First-principles data

- amorphous InGaZnO4 generated with a cooling rate of 3 K/ps, O atom (bonded to 4 In and 1 Zn; 2.74 Å from the defect) at an O vacancy holding one H (charge -1; as H on metal; the missing O was bonded to 2 In and 1 Ga; nearest metals Ga at 1.5 Å, In at 1.8 Å, In at 2.3 Å, Zn at 3.1 Å and Zn at 3.2 Å): r²SCAN (remark: not checked against measurements; a learned potential made the glass; it may ionize in a larger cell; metals trap two of the electrons, and in HSE06 such forms are almost never as stable as charge +1; without the cell's charged background, about 0.2 eV higher per unit of positive charge; with the core hole its sign may differ) O 1s binding energy shift in the initial-state approximation, relative to the O mean in the pristine film -0.37 eV, change in the atom's initial-state O 1s binding energy on introducing the defect -0.40 eV